Within a mean-field microkinetic model on optB88-vdW//rev-vdW-DF2 (worse than guessing on published processes), thermal ALD of TiSi2 on Si-terminated C54-TiSi2(111) from Ti(N(CH3)2)2Cl2, then SiH3CH3 (doses: 10 Pa for 2 s then 100 Pa for 10 s, with 5 s purges) (remark: this model missed its lab check; growth from the precursor alone may be false; the model has no sink for the precursor's carbon, so any that stays limits growth; saturation is unsure, as dense layers rebuild the surface; no growth of TiSi2, with solid C favoured; that may be false, as this functional puts deposition too far uphill) is found to have a net Si growth per cycle at 200 °C of 0.00 atoms/nm² and a net Ti growth per cycle at 200 °C of 0.00 atoms/nm². thermally activated (plasma-free) ALD of WSi2 on tetragonal WSi2(112) with Si termination, exposures in the order WCl5, SiCl4, H2 (doses: 10 Pa for 2 s then 100 Pa for 10 s then 100 Pa for 10 s, with 5 s purges) was studied in a mean-field microkinetic model on r2SCAN+rVV10//rev-vdW-DF2 (worse than guessing on published processes) (remark: this model missed its lab check; some by-products' volatility is assumed; saturation is unsure, as dense layers rebuild the surface; no growth of WSi2; that may be false, as this functional puts deposition too far uphill), where its net Si growth per cycle at 300 °C equals 0.00 atoms/nm², its net W growth per cycle at 300 °C equals 0.00 atoms/nm², its net Si growth per cycle at 400 °C equals -0.29 atoms/nm² and its net W growth per cycle at 400 °C equals -0.14 atoms/nm².